{"formula": "BaP₂SrZn", "sg": "Cmc2₁", "xc": "SevenNet-l3i5 (machine-learned potential)", "formation energy per atom [eV/atom]": -0.96}
{"formula": "Ca₂Ir₃Pb", "sg": "R3̄m", "xc": "MACE-MPA-0 (machine-learned potential)", "formation energy per atom [eV/atom]": -0.28}
{"formula": "C₃Si₂Sn₇", "sg": "P3m1", "xc": "PET-OMAD-S (machine-learned potential)", "formation energy per atom [eV/atom]": 0.49}
{"formula": "BiInSn", "sg": "Fddd", "xc": "r2SCAN", "remark": "doubtful: it includes the strain energy of another functional's geometry", "formation energy per atom [eV/atom]": 0.16}
{"formula": "Ti2RhAl3", "sg": "Cmmm", "xc": "PBEsol", "formation energy per atom [eV/atom]": -0.58}
{"formula": "C₃NbTa₃W₂", "sg": "P3m1", "case": "ordered, space group P3m1, 12% unlike pairs", "xc": "r2SCAN", "formation energy per atom [eV/atom]": -0.49}
{"formula": "Li3CuCl6", "sg": "R3", "xc": "HSE06", "formation energy per atom [eV/atom]": -1.24}
{"formula": "Ba₄Bi₂O", "sg": "I4mm", "xc": "vdW-DF-cx", "formation energy per atom [eV/atom]": -1.66}
{"formula": "Cu₂Ge", "sg": "P4/nmm", "xc": "TM", "remark": "doubtful: it includes the strain energy of another functional's geometry", "formation energy per atom [eV/atom]": 0.01}
{"formula": "As₂In₆N₃P", "sg": "P3m1", "xc": "PBEsol", "formation energy per atom [eV/atom]": 0.09}
{"formula": "CrPb", "sg": "P2₁", "xc": "PBEsol", "formation energy per atom [eV/atom]": 0.67}
{"formula": "Cd₂La₃Sn₄", "sg": "C2/m", "xc": "HSE06", "formation energy per atom [eV/atom]": -0.68}
{"formula": "CuGa₂PtSr", "sg": "P4/nmm", "xc": "HSE06", "formation energy per atom [eV/atom]": -0.65}
{"formula": "CdGa3", "sg": "Cmmm", "xc": "r2SCAN", "remark": "doubtful: it relaxed to a cell whose proportions differ from the given one's by over 8%", "formation energy per atom [eV/atom]": 0.14}
{"formula": "AsLiMgPt", "sg": "F4̄3m", "xc": "LAK", "formation energy per atom [eV/atom]": -0.58}
{"formula": "NaBiW2S8", "sg": "C2/m", "xc": "HSE06", "formation energy per atom [eV/atom]": -0.39}
{"formula": "V3WSi2C6", "sg": "P3m1", "xc": "PBEsol", "formation energy per atom [eV/atom]": 0.21}
{"formula": "CuIrS₄", "sg": "Cmmm", "xc": "vdW-DF", "formation energy per atom [eV/atom]": -0.16}
{"formula": "ordered SnS₀.₈Se₁.₂", "sg": "P3m1", "xc": "MS0", "remark": "doubtful: it includes the strain energy of another functional's geometry", "formation energy per atom [eV/atom]": -0.35}
{"formula": "BaSc2SnO6", "sg": "P4/mmm", "xc": "rSCAN", "remark": "doubtful: it includes the strain energy of another functional's geometry", "formation energy per atom [eV/atom]": -2.56}
{"formula": "Fe₅Hf", "sg": "F4̄3m", "xc": "PBEsol", "formation energy per atom [eV/atom]": -0.17}
{"formula": "Rh₂Sn₂U", "sg": "I4/mmm", "xc": "HSE06", "remark": "not the ground state", "formation energy per atom [eV/atom]": -0.70}
{"formula": "CaNi₂Sb₂", "sg": "P4/nmm", "xc": "PET-OMat-S (machine-learned potential)", "formation energy per atom [eV/atom]": -0.51}
{"formula": "InBiTe2", "sg": "C2/c", "xc": "mBEEF", "remark": "doubtful: it includes the strain energy of another functional's geometry", "formation energy per atom [eV/atom]": -0.05}
{"formula": "Hf₂S₂Se₄Ta", "sg": "Cm", "xc": "r²SCAN+D3(BJ)", "formation energy per atom [eV/atom]": -1.41}
{"formula": "ordered Li₀.₅Na₀.₅PbCl₃", "sg": "R3", "case": "ordered, space group R3, 38% unlike pairs", "xc": "r2SCAN", "formation energy per atom [eV/atom]": -1.62}
{"formula": "AlSe₂", "sg": "P1", "xc": "rev-vdW-DF2", "formation energy per atom [eV/atom]": -0.63}
{"formula": "Co₃Cu₇", "sg": "Cm", "xc": "SevenNet-l3i5 (machine-learned potential)", "formation energy per atom [eV/atom]": 0.04}
{"formula": "ordered Mg₀.₅Hg₀.₅S₀.₇₅Se₀.₂₅", "sg": "R3̄m", "xc": "PET-OMat-S (machine-learned potential)", "formation energy per atom [eV/atom]": -0.66}
{"formula": "GeSe", "sg": "P63mc", "xc": "LDA", "formation energy per atom [eV/atom]": -0.07, "measured": "GeSe (Pnma): formation enthalpy = -50.3 kJ/mol (298.15 K)"}
{"formula": "tetragonal dimolybdenum boride", "xc": "r2SCAN", "formation energy per atom [eV/atom]": -0.33, "measured": "formation enthalpy = -25.5 kcal/mol, or -0.369 eV/atom (298 K)"}
{"formula": "BIn₄P₅", "sg": "R3m", "xc": "optB88-vdW", "remark": "doubtful: it includes the strain energy of another functional's geometry", "formation energy per atom [eV/atom]": 0.00}